Within LAK on r²SCAN geometries, an In atom (bonded to 5 O; 3.28 Å from the defect) at an O vacancy holding two H (charge +2; as one H on metal and a hydroxyl; the missing O was bonded to 3 In and 1 Zn; nearest metals In at 2.1 Å, In at 2.1 Å, In at 2.6 Å, Zn at 2.7 Å and Ga at 3.2 Å) in a-InGaZnO4 cooled at a rate of 3 × 10¹² K/s (remark: such values missed their lab check, which had only other elements; a learned potential made the glass) is found to have a quadrupole coupling C_Q of ¹¹⁵In of -128 MHz.